DFT results

With LAK on r²SCAN geometries, we obtain for an O atom (bonded to 1 Ga and 2 Zn; to 1 Ga and 3 Zn without the defect; 2.83 Å from the defect) at interstitial H (charge -1; as H on metal; nearest metals Ga at 1.6 Å, Zn at 1.8 Å, Zn at 2.9 Å, Ga at 3.1 Å and Zn at 3.5 Å) in amorphous InGaZnO4 (remark: such values missed their lab check; a learned potential made the glass; usually not the lowest form at this charge; includes a lasting rearrangement of the glass) a quadrupole coupling C_Q of ¹⁷O of 4.73 MHz.
With r²SCAN with semicore states, we obtain for an O atom (bonded to 4 In at 2.10 to 2.25 Å) in amorphous InGaZnO_x (In/Ga/Zn molar ratio 10/1/1) (defect-free, quenched sample 2) (remark: such values missed their lab check; a learned potential made the glass) a quadrupole coupling C_Q of ¹⁷O of 1.93 MHz.
Calculations on an O atom (bonded to 4 In at 2.12 to 2.28 Å) in amorphous ternary oxide containing indium and zinc in a mole ratio of 1 to 1 (defect-free, quenched sample 4) with r²SCAN (remark: such values missed their lab check; a learned potential made the glass) yield a quadrupole coupling C_Q of ¹⁷O of 1.41 MHz and a field-gradient asymmetry η of 0.51.
With r²SCAN, we obtain for an O atom (bonded to 3 Ga; to 2 Ga and 1 Zn without the defect; 2.08 Å from the defect) at an O vacancy (charge +2; the missing O was bonded to 2 Ga and 1 Zn; nearest metals Ga at 2.0 Å, Zn at 2.4 Å, Ga at 2.9 Å, Ga at 3.0 Å and Ga at 3.1 Å) in amorphous ternary oxide containing gallium and zinc in a mole ratio of 5 to 1 (remark: such values missed their lab check; a learned potential made the glass; includes a lasting rearrangement of the glass) a quadrupole coupling C_Q of ¹⁷O of 6.90 MHz and a field-gradient asymmetry η of 0.34.
With LAK on r²SCAN geometries, we obtain for an O atom (bonded to 2 In and 1 Ga; to 3 In and 1 Ga without the defect; 3.66 Å from the defect) at interstitial H (charge -1; as H on metal; nearest metals In at 1.9 Å, In at 2.1 Å, In at 2.9 Å, In at 3.0 Å and Zn at 3.4 Å) in amorphous InGaZnO_x (In/Ga/Zn molar ratio 4/1/1) (remark: such values missed their lab check; a learned potential made the glass; usually not the lowest form at this charge; the sign means little, as η is near 1) a quadrupole coupling C_Q of ¹⁷O of 3.16 MHz.
With LAK on r²SCAN geometries, we obtain for an O atom (bonded to 4 Zn; 2.70 Å from the defect) at interstitial H (charge -1; as a hydroxyl; nearest metals Zn at 2.4 Å, Ga at 2.5 Å, Zn at 2.6 Å, Ga at 2.7 Å and Zn at 2.7 Å) in amorphous InGaZnO_x (In/Ga/Zn molar ratio 1/2/1) (remark: such values missed their lab check; a learned potential made the glass; it may ionize in a larger cell; metals trap two of the electrons, and in HSE06 such forms are almost never as stable as charge +1; the sign means little, as η is near 1) a quadrupole coupling C_Q of ¹⁷O of -1.65 MHz.
Calculations on an O atom (bonded to 3 In; 3.29 Å from the defect) at an O vacancy (charge 0; the missing O was bonded to 3 In and 1 Ga; nearest metals Ga at 1.6 Å, In at 1.9 Å, In at 2.4 Å, In at 2.5 Å and In at 3.7 Å) in amorphous ternary oxide containing indium and gallium in a mole ratio of 3 to 1 with r²SCAN (remark: such values missed their lab check; a learned potential made the glass) yield a quadrupole coupling C_Q of ¹⁷O of 2.66 MHz and a field-gradient asymmetry η of 0.51.
Calculations on an O atom (bonded to 3 Ga; 3.69 Å from the defect) at an O vacancy holding one H (charge +1; as H on metal; the missing O was bonded to 3 Ga; nearest metals Ga at 1.8 Å, Ga at 2.0 Å, Ga at 2.3 Å, Ga at 3.1 Å and Ga at 3.2 Å) in amorphous Ga2O3 with r²SCAN (remark: such values missed their lab check; a learned potential made the glass) yield a quadrupole coupling C_Q of ¹⁷O of 5.32 MHz and a field-gradient asymmetry η of 0.34.